{"compound": "Ag2CO3", "space_group": "P21/m", "system": "Co substituting for C, 1 in 6", "method": "DFT-r2SCAN", "lattice constant a [Å]": 3.234, "lattice constant b [Å]": 9.851, "lattice constant c [Å]": 4.887, "mean distance from the doped site to its 3 nearest neighbours [Å]": 1.765, "change in volume per atom [%]": 3.444}
{"compound": "CoF₆Os", "space_group": "R-3, No. 148", "system": "Zn-for-Co substitution, 1 in 4", "method": "PBEsol+SOC", "remark": "doubtful: the moment doesn't fit the electron count, so bands are partly filled on this k-mesh", "net spin moment of the cell [μB]": 15.77, "largest spin moment on one atom [μB]": 2.642, "largest orbital moment on one atom, in size [μB]": 0.304}